DFT results

compound & case & method & remark & smallest Wiberg bond order among the Co–Cl bonds & greatest Wiberg index W(Co–Cl) & Co–OH₂ bond order (Wiberg) \\
\hline
aqueous [CoCl5(H2O)]²⁻ ion & octahedral, singlet & ωB97M-V/SMD//B3LYP-D4 with no outer waters & a closed shell was kept, though an open one is lower; a species may have a lower form & 0.42 & 0.53 & 0.25 \\